First-principles data

Compound  System  Functional  Remark  Transition level above valence band of Si (+2/+1) [eV]
a Si vacancy near the interface of SiO2 on Si(001) (model 3)  8.8 Å into the Si from interface 2, at a site bonded to 4 Si  HISS  one site in one model; one charge is only metastable; the same calculation in HSE06 missed its lab check  -0.09